Simulation summary

[DFT-r2SCAN] TaBiCaSrO₆ (space group R3): shear modulus = 48 GPa, Young's modulus = 122 GPa